When a C atom (bonded to H, 2 C and In; one of 3 alike) of intact adsorbed InCp on bare Cu(111) (coverage 1.14 per nm²) is calculated with r2SCAN ΔSCF on r2SCAN+rVV10 geometries (remark: not checked against measurements), the initial-state part of the C 1s shift (relative to C bonded to H, 2 C and In in gaseous InCp, after adding the adsorbate-free surface's work function) is 1.39 eV. When a C atom (bonded to 3 H and C) of intact adsorbed BuSH on clean (0001) surface of cobalt (surface coverage 1.19 nm⁻²) is calculated with r2SCAN ΔSCF on r2SCAN+rVV10 geometries (remark: not checked against measurements; at best metastable, as a reacted form is lower), the initial-state part of the C 1s shift (relative to C bonded to 3 H and C in gaseous BuSH, after adding the adsorbate-free surface's work function) is 0.95 eV. We ran r2SCAN ΔSCF on r2SCAN+rVV10 geometries on a C atom (in C2H6N; bonded to 3 H and N; one of 2 alike) of the adsorbed product of the step Zr(NMe2)4 → Zr(NMe2)3* + NMe2* on bare TiN(100) (coverage 0.86 per nm²) (remark: not checked against measurements; the program warned about the relaxation's electronic state; the product may have lower forms) and found that its initial-state part of the C 1s shift (relative to C bonded to 3 H and N in gaseous Zr(NMe2)4, a mean over 8 such atoms, after adding the adsorbate-free surface's work function) is -0.08 eV. We ran r2SCAN ΔSCF on r2SCAN+rVV10 geometries on a C atom (in CH3Cl2Si; bonded to 3 H and Si) of reacted SiMeCl3 (split into CH3Cl2Si (on Si and Ti) and Cl (on Ti)) on clean C54-TiSi2(001) (surface coverage 0.64 nm⁻²) (remark: not checked against measurements; the thin slab distorts; the surface is metastable, as it has a lower form; other products may be lower) and found that its initial-state part of the C 1s shift (relative to C bonded to 3 H and Si in gaseous SiMeCl3, after adding the adsorbate-free surface's work function) is -0.32 eV.